Calculated properties

Calculations on a (001)-oriented surface of ordered MgSe0.8S0.2 in Immm (terminated by a half layer of MgSe, with MgSe beneath and, on the other side, terminated by a half layer of MgSe, with Se beneath) with r²SCAN yield an average surface energy of 0.61 J/m^2 and a mean surface stress (fxx + fyy)/2 (tension positive) of 0.8 N/m.
Calculations on a (111)-oriented surface of Zr6Ru7Al16 in Fm-3m (terminated by a half layer of Zr, with 3 Al beneath) with r²SCAN yield an average surface energy of 2.00 J/m^2 and a mean surface stress (fxx + fyy)/2 (tension positive) of 1.3 N/m.